Relaxed structures from a DFT study of interstitial H near the interface of orthorhombic Hf0.5Zr0.5O2(100) on amorphous Al2O3

They can include metastable forms and reference structures, such as a clean host or a free molecule. Learned potentials proposed many of the starting structures, and made any amorphous part.

A periodic cell (Al54HHf25O181Zr25, net moment 1 μB), relaxed in r2SCAN:
286
Lattice="11.3069 0 0 0.0483 11.343 0 0 0 24.4208" pbc="T T T"
O 7.11 3.964 0.031
O 6.197 1.597 0.075
O 8.619 6.126 0.147
O 3.617 8.188 0.103
O 7.517 8.705 0.111
O 4.487 10.779 0.086
O 1.386 3.414 0.151
O 4.692 4.485 0.211
O 10.079 10.088 0.372
O 8.986 2.179 0.489
O 11.128 6.456 0.505
O 1.814 10.991 0.516
Zr 6.424 11.1 0.933
Zr 4.14 6.391 1.045
Zr 1.909 1.656 1.128
Zr 8.866 4.256 1.137
Zr 11.099 8.327 1.221
Hf 5.54 3.044 1.448
Hf 1.074 5.072 1.407
Hf 9.874 0.621 1.54
Hf 7.547 7.218 1.496
Hf 3.252 9.736 1.454
O 3.788 1.821 1.788
O 8.169 10.949 1.957
O 10.652 4.038 2.06
O 1.55 8.595 2.055
O 5.93 6.163 2.217
O 9.442 7.922 2.407
O 0.415 1.136 2.488
O 2.796 5.638 2.516
O 5.091 10.212 2.462
O 7.31 3.41 2.551
O 6.067 1.216 2.689
O 3.867 7.998 2.722
O 1.633 3.394 2.767
O 8.371 5.672 2.783
O 10.578 10.27 2.85
O 0.375 6.402 3.091
O 7.095 8.538 3.101
O 2.646 10.935 3.118
O 9.393 1.759 3.211
O 4.876 3.934 3.208
Zr 4.352 0.641 3.716
Zr 8.806 9.66 3.702
Zr 11.149 2.891 3.774
Zr 2.115 7.43 3.782
Zr 6.592 5.128 3.857
Hf 7.557 1.843 4.067
Hf 3.071 4.084 4.103
Hf 9.882 6.37 4.065
Hf 5.327 8.655 4.082
Hf 0.805 10.896 4.093
O 3.166 2.017 4.611
O 0.94 8.857 4.636
O 7.714 11.115 4.617
O 9.998 4.336 4.651
O 5.439 6.613 4.688
O 0.144 1.276 5.127
O 2.41 5.822 5.122
O 9.214 8.096 5.083
O 4.687 10.391 5.119
O 6.937 3.531 5.188
O 5.8 1.304 5.359
O 1.306 3.55 5.392
O 8.092 5.834 5.373
O 3.555 8.126 5.375
O 10.362 10.37 5.427
O 8.835 2.016 5.828
O 4.343 4.284 5.832
O 11.123 6.561 5.805
O 6.621 8.849 5.801
O 2.084 11.074 5.833
Zr 1.95 1.785 6.401
Zr 8.747 4.084 6.41
Zr 4.228 6.361 6.402
Zr 11.008 8.63 6.4
Zr 6.507 10.905 6.386
Hf 9.976 0.61 6.724
Hf 5.498 2.873 6.743
Hf 0.96 5.139 6.716
Hf 7.767 7.422 6.706
Hf 3.265 9.695 6.739
O 6.085 6.248 7.244
O 3.793 1.7 7.277
O 10.578 3.978 7.296
O 1.543 8.572 7.282
O 8.317 10.803 7.303
O 0.454 1.097 7.739
O 2.733 5.648 7.709
O 7.27 3.408 7.785
O 9.524 7.948 7.76
O 5.059 10.192 7.804
O 6.157 1.151 8.03
O 1.598 3.376 8.03
O 8.458 5.67 7.984
O 3.913 7.947 8
O 10.651 10.194 8.034
O 0.38 6.285 8.446
O 9.394 1.752 8.486
O 4.899 3.972 8.477
O 7.165 8.491 8.457
O 2.692 10.788 8.497
Zr 4.397 0.578 9.047
Zr 6.63 5.162 9.011
Zr 2.13 7.385 9.007
Zr 11.104 2.852 9.055
Zr 8.839 9.716 9.088
Hf 3.086 4.006 9.337
Hf 9.89 6.393 9.344
Hf 0.829 10.82 9.293
Hf 7.598 1.868 9.432
Hf 5.389 8.572 9.413
O 5.356 6.513 9.829
O 3.156 1.944 9.883
O 0.941 8.806 9.909
O 10.057 4.365 9.989
O 7.712 11.191 9.967
O 2.428 5.734 10.239
O 0.191 1.18 10.317
O 6.971 3.599 10.401
O 9.326 8.117 10.413
O 8.064 5.905 10.546
O 4.752 10.326 10.518
O 10.307 10.435 10.633
O 5.728 1.368 10.714
O 1.29 3.475 10.705
O 3.534 8.053 10.67
O 6.82 8.911 10.996
O 8.902 2.032 11.162
O 4.232 4.167 11.159
O 11.119 6.6 11.187
O 2.117 10.904 11.193
Zr 1.907 1.552 11.524
Zr 4.092 6.231 11.631
Zr 11.084 8.764 11.648
Zr 8.637 4.18 11.662
Zr 6.521 10.889 11.708
Hf 0.801 5.045 11.887
Hf 7.929 7.453 11.959
Hf 3.404 9.532 12.114
Hf 10.035 0.626 12.166
Hf 5.372 2.819 12.213
O 5.929 6.924 12.306
H 5.802 5.17 12.525
O 3.45 1.99 12.743
O 10.455 4.117 12.677
O 2.349 5.929 12.731
O 8.456 10.701 12.705
O 1.524 8.539 12.792
O 0.418 1.646 12.931
O 7.184 3.337 12.985
O 8.31 5.732 13.101
O 9.701 8.1 13.135
O 11.134 10.367 13.113
O 6.095 0.934 13.211
O 5.219 9.784 13.193
O 3.832 7.69 13.434
O 7.409 8.284 13.832
O 9.476 1.942 13.946
O 1.384 3.88 13.912
Al 5.642 7.848 13.889
O 2.884 10.456 13.897
Al 10.998 2.971 13.961
O 4.429 3.808 14.138
Al 2.12 7.17 14.051
Al 8.689 9.538 14.083
Al 2.909 2.9 14.173
Al 1.214 9.934 14.196
Al 7.981 2.721 14.397
O 0.323 6.382 14.475
Al 6.404 0.361 14.84
Al 7.701 5.761 14.76
O 5.947 6.107 14.776
Al 10.201 7.38 14.751
Al 4.223 9.973 15.014
Al 4.49 5.197 15.19
O 1.595 8.441 15.29
O 7.786 10.578 15.264
O 8.122 4.159 15.425
Al 0.981 4.972 15.405
O 2.77 5.832 15.352
O 10.046 9.079 15.405
O 7.006 1.835 15.507
O 2.363 2.104 15.542
O 5.276 8.544 15.496
O 10.827 3.873 15.6
O 0.784 10.994 15.635
O 8.938 6.626 15.74
O 5.024 0.003 15.809
Al 1.669 0.916 16.508
O 3.243 9.96 16.529
Al 11.025 9.987 16.592
Al 9.394 4.003 16.672
O 4.46 4.906 16.943
Al 6.126 8.164 17
Al 2.22 8.658 16.951
Al 8.217 10.323 16.96
Al 7.33 2.003 17.203
O 1.179 5.245 17.224
O 9.083 2.343 17.28
O 7.864 8.648 17.33
O 6.659 6.472 17.415
O 9.821 10.921 17.447
Al 2.936 5.678 17.47
Al 4.348 11.022 17.496
O 0.477 1.409 17.744
Al 8.567 6.903 17.675
O 7.304 0.309 17.757
O 3.105 7.399 17.766
O 0.729 9.193 17.814
O 2.799 0.659 17.858
O 6.446 3.232 17.925
Al 5.948 4.876 17.907
O 5.351 9.439 17.922
O 8.992 5.096 17.994
Al 10.121 1.218 18.201
O 10.342 7.17 18.251
Al 0.226 5.869 18.595
O 5.062 0.305 19.012
Al 1.647 1.107 19.172
O 3.116 5.363 19.293
Al 0.05 8.356 19.304
Al 6.898 0.115 19.471
O 1.223 7.017 19.486
Al 4.999 9.245 19.608
O 1.669 2.863 19.738
O 5.858 4.968 19.67
O 7.984 6.832 19.712
O 10.187 2.12 19.767
O 10.853 4.75 19.774
Al 3.064 7.26 19.758
O 3.219 9.224 19.831
O 4.994 7.504 19.861
O 8.758 0.179 20.035
Al 9.041 5.151 19.955
O 0.527 11.206 19.971
O 9.831 8.921 20.131
Al 3.049 3.898 20.235
O 4.444 2.85 20.309
O 8.118 3.712 20.308
Al 6.309 6.485 20.339
Al 4.441 1.098 20.446
O 6.799 1.644 20.361
Al 0.075 3.211 20.407
Al 6.268 3.395 20.446
O 6.422 10.023 20.354
O 2.759 0.567 20.512
Al 8.59 1.984 20.634
Al 2.054 10.261 20.744
Al 10.245 10.612 20.657
O 0.827 8.957 20.969
Al 8.908 7.716 21.14
O 9.315 6.006 21.562
O 3.04 7.185 21.797
O 2.511 4.307 21.928
O 5.005 0.312 21.963
O 7.744 8.723 22.04
O 0.207 2.763 22.113
O 6.42 6.273 22.074
Al 6.326 10.31 22.103
O 6.213 3.536 22.263
O 8.727 2.074 22.402
O 0.466 6.362 22.431
Al 0.276 8.122 22.404
O 2.784 10.112 22.413
O 10.297 10.585 22.408
Al 2.127 5.913 22.636
O 5.296 8.908 22.553
Al 3.592 8.566 22.797
Al 1.787 2.988 22.904
O 9.87 8.002 22.894
Al 3.644 0.152 23.105
Al 6.589 7.794 23.112
Al 10.058 6.009 23.286
O 2.732 1.612 23.38
Al 7.265 2.502 23.366
Al 10.178 2.472 23.418
Al 6.047 4.991 23.394
Al 8.85 9.597 23.403
O 7.439 10.888 23.378
O 10.034 4.231 23.764
O 0.82 8.945 23.825
Al 0.253 10.688 23.814
O 11.15 1.106 24.227
O 5.917 6.694 24.329
O 2.415 5.844 24.366

A periodic cell (Al54HHf25O181Zr25, charge +1), relaxed in HSE06:
286
Lattice="11.3069 0 0 0.0483 11.343 0 0 0 24.4208" pbc="T T T"
O 7.12 3.962 0.042
O 6.216 1.595 0.094
O 3.621 8.175 0.118
O 7.528 8.688 0.112
O 4.49 10.78 0.094
O 1.39 3.394 0.171
O 4.71 4.495 0.235
O 8.634 6.11 0.169
O 10.079 10.075 0.389
O 9.002 2.188 0.498
O 11.143 6.462 0.52
O 1.818 10.988 0.518
Zr 6.425 11.102 0.93
Zr 1.924 1.638 1.125
Zr 8.878 4.248 1.139
Zr 4.153 6.383 1.051
Zr 11.112 8.318 1.222
Hf 1.085 5.068 1.411
Hf 9.882 0.619 1.542
Hf 5.55 3.041 1.459
Hf 7.562 7.215 1.499
Hf 3.255 9.733 1.458
O 3.789 1.828 1.809
O 8.165 10.966 1.966
O 10.658 4.059 2.079
O 1.544 8.615 2.076
O 5.933 6.2 2.243
O 9.461 7.928 2.421
O 0.427 1.147 2.484
O 2.805 5.651 2.52
O 5.097 10.219 2.464
O 7.317 3.419 2.552
O 6.065 1.224 2.707
O 3.864 8.009 2.742
O 1.639 3.407 2.788
O 8.378 5.674 2.795
O 10.569 10.294 2.872
O 0.395 6.422 3.101
O 7.115 8.556 3.101
O 2.662 10.956 3.117
O 9.414 1.783 3.207
O 4.895 3.962 3.211
Zr 4.358 0.639 3.713
Zr 8.806 9.661 3.693
Zr 11.164 2.894 3.764
Zr 2.123 7.433 3.782
Zr 6.605 5.134 3.852
Hf 7.576 1.847 4.058
Hf 3.088 4.093 4.105
Hf 9.897 6.382 4.064
Hf 5.342 8.657 4.08
Hf 0.817 10.901 4.093
O 3.218 2.035 4.638
O 7.757 11.126 4.637
O 10.046 4.352 4.665
O 5.487 6.628 4.72
O 0.982 8.871 4.664
O 0.183 1.291 5.12
O 2.444 5.835 5.124
O 9.244 8.113 5.091
O 4.717 10.398 5.119
O 6.967 3.537 5.168
O 5.835 1.3 5.377
O 1.341 3.558 5.412
O 8.119 5.839 5.378
O 3.586 8.128 5.394
O 10.41 10.378 5.448
O 8.883 2.042 5.814
O 4.381 4.315 5.835
O 11.155 6.585 5.814
O 6.66 8.876 5.796
O 2.125 11.104 5.831
Zr 1.972 1.799 6.396
Zr 8.798 4.083 6.373
Zr 4.256 6.367 6.4
Zr 11.035 8.637 6.398
Zr 6.545 10.908 6.376
Hf 10.01 0.627 6.717
Hf 5.512 2.876 6.723
Hf 0.99 5.155 6.721
Hf 7.789 7.437 6.7
Hf 3.276 9.711 6.73
O 3.799 1.75 7.318
O 10.611 3.996 7.315
O 6.109 6.285 7.285
O 1.565 8.605 7.313
O 8.34 10.861 7.327
O 0.48 1.127 7.727
O 7.292 3.417 7.724
O 2.754 5.685 7.706
O 9.543 7.964 7.769
O 5.073 10.222 7.799
O 6.159 1.17 8.046
O 8.514 5.659 7.966
O 3.943 7.955 8.025
O 10.674 10.209 8.036
O 1.641 3.403 8.063
O 7.193 8.563 8.435
O 9.434 1.786 8.487
O 4.94 4.017 8.485
O 0.413 6.31 8.462
O 2.721 10.828 8.5
Zr 6.74 5.094 8.928
Zr 4.405 0.617 9.047
Zr 11.142 2.872 9.044
Zr 2.152 7.397 9.003
Zr 8.881 9.721 9.07
Hf 0.854 10.819 9.295
Hf 7.643 1.816 9.422
Hf 3.139 4.005 9.365
Hf 9.921 6.403 9.36
Hf 5.404 8.691 9.356
O 5.507 6.564 9.864
O 0.975 8.815 9.942
O 3.233 1.988 9.972
O 7.73 11.155 9.991
O 10.136 4.388 10.053
O 2.512 5.745 10.233
O 0.235 1.199 10.284
O 7.086 3.582 10.3
O 9.325 8.13 10.424
O 8.072 5.898 10.523
O 4.76 10.357 10.493
O 10.335 10.443 10.635
O 5.764 1.355 10.739
O 1.327 3.489 10.728
O 3.577 8.041 10.673
H 5.916 6.665 10.778
O 6.785 8.877 10.994
O 8.91 2.017 11.173
O 11.117 6.621 11.191
O 2.137 10.932 11.198
O 4.373 4.24 11.255
Zr 1.873 1.563 11.537
Zr 8.598 4.156 11.649
Zr 3.945 6.239 11.723
Zr 11.081 8.768 11.658
Zr 6.519 10.845 11.714
Hf 0.688 5.003 11.9
Hf 7.938 7.44 11.972
Hf 3.377 9.527 12.109
Hf 10.004 0.605 12.192
Hf 5.292 2.705 12.26
O 5.885 6.815 12.258
O 10.387 4.101 12.712
O 2.233 5.922 12.739
O 8.439 10.67 12.716
O 3.39 1.969 12.8
O 1.514 8.532 12.797
O 0.376 1.646 12.925
O 7.092 3.348 12.956
O 8.285 5.711 13.08
O 9.684 8.09 13.139
O 5.19 9.725 13.141
O 11.133 10.354 13.114
O 6.064 0.871 13.23
O 3.795 7.622 13.438
O 7.375 8.257 13.801
O 9.421 1.931 13.933
O 1.324 3.871 13.913
Al 5.613 7.804 13.851
O 2.88 10.416 13.909
Al 10.948 2.952 13.986
O 4.373 3.82 14.135
Al 2.061 7.148 14.085
Al 8.658 9.51 14.098
Al 2.853 2.916 14.211
Al 1.203 9.919 14.213
Al 7.919 2.717 14.367
O 0.282 6.372 14.509
Al 7.67 5.739 14.743
O 5.915 6.083 14.749
Al 10.167 7.371 14.769
Al 6.382 0.328 14.868
Al 4.196 9.932 15.04
Al 4.455 5.194 15.202
O 2.728 5.81 15.348
O 1.565 8.431 15.301
O 7.753 10.541 15.273
O 8.097 4.139 15.405
Al 0.938 4.952 15.426
O 10.019 9.07 15.404
O 6.982 1.816 15.497
O 5.262 8.514 15.471
O 2.292 2.131 15.576
O 10.79 3.848 15.614
O 0.768 10.983 15.643
O 8.891 6.616 15.726
O 5.04 11.315 15.815
Al 1.627 0.916 16.532
O 3.222 9.926 16.547
Al 11.001 9.979 16.596
Al 9.351 3.973 16.677
O 4.428 4.908 16.949
Al 6.103 8.145 16.992
Al 2.187 8.637 16.969
Al 8.192 10.299 16.971
Al 7.307 1.988 17.198
O 1.152 5.228 17.235
O 9.055 2.318 17.301
O 7.838 8.624 17.328
O 6.631 6.457 17.414
O 9.79 10.901 17.443
Al 2.903 5.658 17.498
Al 4.317 11 17.509
Al 8.536 6.88 17.681
O 7.273 0.293 17.751
O 0.437 1.369 17.775
O 3.075 7.378 17.774
O 0.695 9.174 17.816
O 2.769 0.64 17.862
O 6.423 3.23 17.888
Al 5.92 4.865 17.912
O 5.333 9.418 17.921
O 8.97 5.081 17.989
Al 10.077 1.184 18.246
O 10.312 7.154 18.26
Al 0.197 5.857 18.602
O 5.04 0.289 19.016
Al 1.62 1.085 19.188
O 3.093 5.346 19.31
Al 11.333 8.34 19.311
Al 6.875 0.11 19.468
O 1.2 7.005 19.487
Al 4.989 9.225 19.611
O 5.84 4.946 19.676
O 7.966 6.808 19.721
O 10.175 2.122 19.79
O 1.657 2.844 19.753
O 10.832 4.737 19.779
Al 3.044 7.248 19.768
O 3.21 9.204 19.838
O 4.979 7.485 19.869
O 8.768 0.184 20
Al 9.024 5.141 19.961
O 0.512 11.185 19.993
O 9.817 8.906 20.143
O 4.431 2.832 20.331
O 8.097 3.706 20.318
Al 3.035 3.88 20.251
Al 6.292 6.463 20.348
O 6.793 1.633 20.363
Al 0.067 3.206 20.419
O 6.408 10.018 20.358
O 2.741 0.544 20.519
Al 4.42 1.078 20.451
Al 6.253 3.382 20.471
Al 8.579 1.984 20.641
Al 10.232 10.594 20.667
Al 2.044 10.238 20.753
O 0.812 8.94 20.976
Al 8.895 7.699 21.147
O 9.308 5.997 21.568
O 3.026 7.174 21.809
O 2.498 4.293 21.942
O 4.989 0.297 21.968
O 7.737 8.714 22.044
O 0.202 2.76 22.127
O 6.408 6.264 22.085
Al 6.308 10.297 22.11
O 6.208 3.53 22.284
O 8.72 2.068 22.411
Al 0.265 8.111 22.412
O 2.777 10.093 22.422
O 10.273 10.564 22.419
O 0.461 6.354 22.45
Al 2.121 5.902 22.648
O 5.29 8.893 22.563
Al 3.588 8.551 22.807
Al 1.778 2.977 22.918
O 9.861 7.985 22.904
Al 3.631 0.136 23.111
Al 6.588 7.786 23.117
Al 10.056 6.003 23.291
O 2.725 1.601 23.396
Al 7.267 2.506 23.376
Al 10.176 2.469 23.423
Al 6.057 4.989 23.409
Al 8.842 9.579 23.409
O 7.416 10.866 23.395
O 10.039 4.228 23.78
O 0.808 8.939 23.834
Al 0.237 10.676 23.818
O 11.142 1.09 24.228
O 5.933 6.686 24.344
O 2.431 5.829 24.375

A periodic cell (Al54HHf25O181Zr25, charge +1), relaxed in HSE06:
286
Lattice="11.3069 0 0 0.0483 11.343 0 0 0 24.4208" pbc="T T T"
O 6.212 1.596 0.098
O 7.112 3.965 0.056
O 3.616 8.177 0.11
O 7.524 8.688 0.109
O 4.485 10.778 0.091
O 1.389 3.397 0.177
O 4.702 4.494 0.229
O 8.627 6.112 0.171
O 10.069 10.082 0.383
O 8.979 2.191 0.488
O 11.135 6.468 0.519
O 1.809 10.993 0.516
Zr 6.414 11.104 0.936
Zr 4.144 6.384 1.047
Zr 1.911 1.639 1.132
Zr 8.867 4.255 1.144
Zr 11.097 8.327 1.222
Hf 1.072 5.07 1.413
Hf 9.865 0.623 1.542
Hf 5.539 3.042 1.458
Hf 7.55 7.217 1.5
Hf 3.244 9.732 1.452
O 3.777 1.829 1.809
O 8.155 10.963 1.965
O 10.643 4.058 2.082
O 1.533 8.611 2.071
O 5.923 6.195 2.238
O 9.447 7.929 2.419
O 0.409 1.148 2.487
O 2.792 5.65 2.517
O 5.083 10.218 2.458
O 7.304 3.417 2.562
O 6.052 1.221 2.707
O 3.852 8.006 2.73
O 1.62 3.406 2.789
O 8.362 5.675 2.798
O 10.558 10.289 2.859
O 0.378 6.415 3.104
O 7.101 8.554 3.103
O 2.644 10.956 3.109
O 9.393 1.778 3.209
O 4.88 3.959 3.211
Zr 4.343 0.637 3.71
Zr 8.797 9.659 3.695
Zr 11.14 2.898 3.772
Zr 2.108 7.43 3.775
Zr 6.589 5.13 3.852
Hf 7.556 1.846 4.068
Hf 3.07 4.086 4.101
Hf 9.88 6.371 4.071
Hf 5.326 8.649 4.074
Hf 0.798 10.904 4.084
O 3.194 2.028 4.631
O 7.732 11.117 4.634
O 10.015 4.346 4.673
O 5.457 6.617 4.709
O 0.961 8.871 4.654
O 0.154 1.288 5.121
O 2.418 5.826 5.118
O 9.22 8.105 5.09
O 4.694 10.39 5.103
O 6.94 3.537 5.181
O 5.814 1.296 5.379
O 1.317 3.551 5.409
O 8.097 5.835 5.392
O 3.559 8.12 5.372
O 10.377 10.375 5.43
O 8.85 2.038 5.823
O 4.354 4.301 5.839
O 11.132 6.582 5.813
O 6.631 8.861 5.808
O 2.093 11.103 5.821
Zr 1.957 1.794 6.393
Zr 8.743 4.083 6.407
Zr 4.226 6.353 6.386
Zr 11.009 8.635 6.383
Zr 6.517 10.896 6.373
Hf 9.989 0.625 6.706
Hf 5.495 2.871 6.739
Hf 0.957 5.143 6.713
Hf 7.764 7.422 6.716
Hf 3.241 9.7 6.705
O 3.781 1.727 7.309
O 10.575 3.992 7.309
O 6.071 6.298 7.275
O 1.527 8.591 7.298
O 8.321 10.842 7.321
O 0.461 1.12 7.727
O 2.723 5.668 7.703
O 7.259 3.407 7.753
O 9.527 7.962 7.776
O 5.034 10.195 7.762
O 8.438 5.68 8.005
O 3.875 7.949 7.978
O 10.667 10.21 8.016
O 6.135 1.139 8.052
O 1.613 3.394 8.053
O 9.411 1.759 8.488
O 4.907 3.995 8.488
O 0.377 6.291 8.461
O 7.178 8.551 8.483
O 2.698 10.81 8.49
Zr 4.381 0.577 9.044
Zr 11.116 2.862 9.038
Zr 6.621 5.155 9.02
Zr 2.104 7.377 8.996
Zr 8.89 9.724 9.05
Hf 5.338 8.582 9.281
Hf 0.838 10.824 9.288
Hf 7.61 1.82 9.408
Hf 3.102 4.008 9.353
Hf 9.88 6.386 9.358
O 5.387 6.551 9.828
O 3.221 1.978 9.95
O 0.947 8.812 9.925
O 10.088 4.357 10.002
O 7.704 11.111 10.003
O 2.472 5.74 10.238
O 0.217 1.197 10.296
O 7.058 3.57 10.323
O 9.281 8.128 10.448
O 4.791 10.317 10.471
O 8.09 5.857 10.578
O 10.331 10.435 10.625
O 5.746 1.353 10.749
O 1.326 3.488 10.721
O 3.543 8.07 10.652
O 6.715 8.81 11.077
O 8.89 1.991 11.164
O 4.393 4.257 11.24
O 11.108 6.613 11.189
O 2.143 10.936 11.184
Zr 1.879 1.57 11.526
Zr 8.638 4.099 11.644
Zr 4.093 6.286 11.626
H 6.071 8.297 11.635
Zr 11.087 8.762 11.649
Zr 6.506 10.923 11.735
Hf 0.795 5.05 11.896
Hf 8.031 7.328 12.037
Hf 3.39 9.545 12.107
Hf 10.019 0.6 12.186
Hf 5.31 2.75 12.255
O 5.933 6.904 12.331
O 10.455 4.107 12.654
O 2.353 5.939 12.718
O 8.44 10.665 12.713
O 3.408 1.977 12.777
O 1.527 8.54 12.785
O 0.392 1.636 12.929
O 7.103 3.376 12.971
O 8.341 5.667 13.137
O 5.223 9.793 13.121
O 11.134 10.348 13.109
O 6.106 0.92 13.242
O 9.72 8.068 13.154
O 3.841 7.689 13.436
O 7.414 8.238 13.837
O 9.43 1.968 13.899
O 1.365 3.883 13.893
Al 5.65 7.76 13.934
O 2.891 10.427 13.907
Al 10.974 2.974 13.953
O 4.411 3.786 14.145
Al 2.125 7.154 14.057
Al 8.677 9.507 14.102
Al 2.875 2.903 14.2
Al 1.214 9.915 14.207
Al 7.928 2.727 14.374
O 0.326 6.368 14.481
Al 7.705 5.726 14.796
O 5.942 6.059 14.781
Al 10.214 7.367 14.784
Al 6.404 0.333 14.875
Al 4.208 9.937 15.038
Al 4.476 5.161 15.211
O 2.766 5.807 15.343
O 1.595 8.424 15.29
O 7.774 10.542 15.275
O 8.119 4.126 15.442
Al 0.975 4.955 15.413
O 10.047 9.067 15.404
O 7.01 1.814 15.509
O 5.289 8.528 15.497
O 2.293 2.135 15.568
O 10.819 3.853 15.596
O 0.784 10.981 15.638
O 8.938 6.611 15.748
O 5.053 11.32 15.809
Al 1.628 0.923 16.53
O 3.242 9.926 16.547
Al 11.021 9.981 16.598
Al 9.396 3.957 16.692
O 4.446 4.893 16.96
Al 6.124 8.149 17.023
Al 2.208 8.633 16.962
Al 8.208 10.297 16.974
Al 7.338 1.992 17.206
O 1.174 5.237 17.227
O 9.085 2.309 17.323
O 7.857 8.623 17.339
O 6.656 6.451 17.417
O 9.806 10.89 17.445
Al 2.926 5.659 17.5
Al 4.33 11.008 17.508
O 7.285 0.292 17.746
Al 8.565 6.879 17.693
O 0.439 1.362 17.781
O 3.102 7.38 17.771
O 0.718 9.173 17.812
O 2.779 0.648 17.855
O 6.446 3.226 17.901
Al 5.939 4.859 17.921
O 5.351 9.43 17.935
O 9.012 5.077 17.997
Al 10.082 1.158 18.29
O 10.335 7.16 18.264
Al 0.219 5.862 18.601
O 5.052 0.308 19.013
Al 1.631 1.091 19.184
O 3.111 5.35 19.312
Al 0.044 8.344 19.311
Al 6.882 0.122 19.46
O 1.223 7.013 19.483
Al 5.006 9.23 19.623
O 5.854 4.945 19.683
O 7.986 6.807 19.72
O 10.204 2.143 19.808
O 1.678 2.849 19.753
O 10.862 4.753 19.792
Al 3.062 7.251 19.769
O 3.227 9.206 19.847
O 5.003 7.489 19.867
O 8.812 0.205 19.953
Al 9.05 5.143 19.967
O 0.523 11.185 19.987
O 9.828 8.908 20.144
O 4.449 2.836 20.34
O 8.114 3.715 20.321
Al 3.054 3.885 20.255
O 6.822 1.634 20.368
Al 0.094 3.222 20.43
Al 6.311 6.462 20.351
O 6.425 10.035 20.361
O 2.749 0.546 20.514
Al 4.425 1.083 20.452
Al 6.272 3.382 20.481
Al 8.604 1.999 20.642
Al 10.248 10.593 20.665
Al 2.054 10.241 20.752
O 0.821 8.944 20.977
Al 8.907 7.702 21.151
O 9.318 6.001 21.574
O 3.037 7.177 21.805
O 2.51 4.301 21.943
O 4.99 0.303 21.968
O 7.74 8.714 22.041
O 0.217 2.774 22.137
O 6.418 6.263 22.086
Al 6.31 10.308 22.113
O 6.231 3.526 22.292
O 8.736 2.069 22.41
Al 0.267 8.119 22.415
O 2.78 10.098 22.422
O 10.274 10.572 22.415
O 0.466 6.363 22.45
Al 2.126 5.91 22.647
O 5.294 8.897 22.553
Al 3.593 8.556 22.802
Al 1.792 2.989 22.928
O 9.864 7.992 22.906
Al 3.631 0.142 23.111
Al 6.589 7.787 23.115
Al 10.059 6.008 23.299
O 2.728 1.606 23.4
Al 7.291 2.501 23.398
Al 10.185 2.478 23.424
Al 6.057 4.987 23.41
Al 8.838 9.584 23.408
O 7.418 10.871 23.395
O 10.038 4.233 23.788
O 0.803 8.948 23.837
Al 0.232 10.684 23.82
O 11.135 1.098 24.235
O 5.924 6.689 24.34
O 2.423 5.831 24.375
